First-principles data

r2SCAN on HSE06 geometries predicts that magnesium substituting for silicon paired with magnesium substituting for silicon in 4H-SiC (4H polytype, charge -1, spin 3/2, on the hexagonal site of Si and the quasi-cubic site of Si, about C1 symmetry, nucleus: C with 3 Si at 1.82 to 1.84 Å and 1 Mg at 2.09 Å, 3.24 Å from the atom with the most spin) (remark: in a test radical the isotropic part was over 25% off the all-electron value) has an isotropic ¹³C hyperfine coupling a of 10.3 MHz and an axial ¹³C hyperfine coupling b (A∥ = a + 2b) of 3.84 MHz.

LAK on r2SCAN geometries predicts that an O atom (bonded to 2 Ga and 1 Zn at 1.87 to 1.92 Å) in amorphous Ga-Zn oxide (Ga:Zn = 1:1) (defect-free, quenched sample 7) (remark: such values missed their lab check; a learned potential made the glass) has a quadrupole coupling C_Q of ¹⁷O of 4.24 MHz.